Computed values

Hf(OMe)4 adsorbed on amorphous SiO2 with 2.1 OSiMe3 and 2.1 OH per nm², coverage 0.69 per nm², intact
functional: r2SCAN+rVV10
remark: one small patch, and a learned potential made the glass; the surface is metastable, as it has a lower form; at best metastable, as a reacted form is lower in r2SCAN+rVV10
surface deformation energy: 0.19 eV
energy cost of distorting the adsorbate from its free geometry to its adsorbed geometry: 0.54 eV
adsorbate-slab interaction energy, excluding deformation energies: -1.98 eV
nonlocal dispersion component of E_ads: -0.76 eV

NH2 adsorbed on Si(111), with one H on each top Si atom, coverage 0.87 per nm², intact
functional: r2SCAN+rVV10
remark: at best metastable, as a reacted form is lower in r2SCAN+rVV10; a bond of the surface opens
surface deformation energy: 2.33 eV
energy cost of distorting the adsorbate from its free geometry to its adsorbed geometry: 0.08 eV
adsorbate-slab interaction energy, excluding deformation energies: -3.60 eV
nonlocal dispersion component of E_ads: -0.11 eV
change in zero-point energy upon adsorption: 0.17 eV
highest harmonic ν̃ of the adsorbate: 3672 cm^-1

HfI₄ adsorbed on the hydroxylated (0001) surface of α-Al₂O₃, with 15.3 bridging OH groups per nm², coverage 0.73 per nm², intact
functional: r2SCAN+rVV10
surface deformation energy: 2.00 eV
energy cost of distorting the adsorbate from its free geometry to its adsorbed geometry: 3.81 eV
adsorbate-slab interaction energy, excluding deformation energies: -8.60 eV
nonlocal dispersion component of E_ads: -0.81 eV
change in zero-point energy upon adsorption: 0.02 eV
highest harmonic ν̃ of the adsorbate: 166 cm^-1